Simulation summary

Task: estimate the r2SCAN + spin-orbit coupling result for p-type transport in ErO₂Rb (R3̄m).
Answer: Seebeck coefficient at 600 K and a carrier concentration of 1e+18 cm⁻³ 838 μV/K, Seebeck coefficient at 600 K and a carrier concentration of 1e+19 cm⁻³ 640 μV/K, Seebeck coefficient at 600 K and a carrier concentration of 1e+20 cm⁻³ 443 μV/K and Seebeck coefficient at 600 K and a carrier concentration of 1e+21 cm⁻³ 251 μV/K

Q: What does r2SCAN meta-GGA give for triclinic tungsten(VI) oxide (P1̄) (temperature: 600 K)?
A: The percentage ratio of third-order to harmonic forces under classical thermal sampling is 18, the four-phonon share of heat-carrying phonon scattering in per cent is 13 and the 100 × κC/(κP + κC) is 26.

Task: estimate the r2SCAN and HSE06 result for GdK₃O₇Si₂ (P6₃/mcm).
Answer: band center of the strongest IR absorption 932 cm-1, highest infrared intensity among the vibrational modes 2217 km/mol, total infrared absorption intensity 8510 km/mol and highest polar LO phonon frequency 1039 cm-1

Task: estimate the r2SCAN+rVV10 and HSE06 result for Mg₂MnSe₃ (Imm2) (remark: signs depend on the cell's orientation).
Answer: piezoelectric constant d15 -9.2 pC/N, piezoelectric constant d24 8.9 pC/N, piezoelectric constant d31 -4.0 pC/N, piezoelectric constant d32 4.5 pC/N and piezoelectric constant d33 -0.4 pC/N

Q: What does r2SCAN meta-GGA give for Na2TiO3 (C2/c)?
A: The root mean square displacement (RMSD) of Na along the crystallographic a axis at 298 K is 0.092 Å, the r.m.s. amplitude of vibration of sodium parallel to the b axis at 298 K is 0.114 Å, the r.m.s. amplitude of thermal vibration of Na along the c-axis at T = 298 K is 0.102 Å, the root mean square displacement (RMSD) of Ti along the crystallographic a axis at 298 K is 0.078 Å, the r.m.s. amplitude of vibration of titanium parallel to the b axis at 298 K is 0.081 Å and the r.m.s. amplitude of thermal vibration of Ti along the c-axis at T = 298 K is 0.066 Å.

Task: estimate the r2SCAN meta-GGA result for BaLu₂O₄ (Pnma).
Answer: phonon cut-off frequency ν_max 582 cm-1, centroid of the phonon DOS 271 cm-1, ΘD from the first moment of the phonon DOS 519 K, largest phonon DOS gap 16 cm-1, zero-point energy 50.4 meV atom⁻¹ and constant-volume specific heat (Cv, 298 K) 0.268 J g⁻¹ K⁻¹

Task: estimate the r2SCAN meta-GGA result for BeMgO₄Zn₂ (I4̄2m).
Answer: maximum thickness-shear electromechanical coupling coefficient k² 8.6 %, largest thin-film piezoelectric coefficient e31,f 0.88 C/m2 and max. energy harvesting FoM 11.0 GPa

Q: What does r2SCAN meta-GGA give for Mn5Si3-type Si₃Y₅ (temperature: 300 K) (remark: metallic, and in good metals electrons carry most of the heat; the lattice part leaves out scattering by electrons, so may be too high)?
A: The κel at 300 K from the Wiedemann–Franz relation is 5.5 W/(m K), the κL is 4.0 W/(m K), the isotope-pure lattice thermal conductivity (LTC) is 4.0 W/(m K), the lattice thermal conductivity at a grain size of 100 nm is 2.3 W/(m K), the phonon thermal diffusivity is 2.5 mm²/s, the heat capacity at constant volume (Cv) is 1.57 MJ/(m³ K) and the heat-capacity-weighted anharmonic linewidth-to-frequency ratio in percent is 1.7.

Q: What does r2SCAN meta-GGA give for B₆Ga₄O₁₅ (R3) (temperature: 600 K)?
A: The phonon frequency below which 50% of the heat is carried is 66 cm-1 and the phonon frequency below which 90% of the heat is carried is 129 cm-1.

Task: estimate the r2SCAN+U result for CrNiO₆Te (P3̄1c) (remark: has imaginary modes).
Answer: frequency of the most unstable phonon mode -393 cm-1

Task: estimate the r2SCAN meta-GGA result for Ca₂O₉V₂ (C2/c).
Answer: vibrational free energy F_vib at T = 50 K 70 meV atom⁻¹, vibrational free energy F_vib at T = 100 K 67 meV atom⁻¹, vibrational free energy F_vib at T = 200 K 54 meV atom⁻¹, vibrational free energy F_vib at T = 298 K 34 meV atom⁻¹, vibrational free energy F_vib at T = 600 K -65 meV atom⁻¹ and vibrational free energy F_vib at T = 1000 K -250 meV atom⁻¹

Q: What does r2SCAN meta-GGA give for La₂O₇Pd₂ (Fd3̄m) (remark: without LO-TO splitting)?
A: The top zone-centre optical mode is 575 cm-1.